Computed values

Fe₈PtNi in P3m1
functional: rMS-RPBEl
remark: doubtful: it includes the strain energy of another functional's geometry
formation energy: 0.11 eV/atom